crystal & symmetry & system & functional & remark & result \\
\hline
strontium hafnate & Pnma & - & SCAN & - & average volume per atom 13.5 Å^3/atom \\
Mg2HgTe3 & Cc & interstitial Co & r2SCAN+rVV10, against HSE06's band edges & - & donor CTL below the CB minimum 0.37 eV; acceptor ionisation energy (EA − EV) 1.70 eV; ionization energy of the deepest defect level, measured from the nearer band edge 0.79 eV \\
TaNb6Sb & Pm-3 & - & PBEsol & - & mean energy for a set of vacant lattice sites 3.30 eV \\
YAlTeO6 & P312 & (20-21) surface & r²SCAN & may be polar & surface energy σ 1.61 J m⁻² \\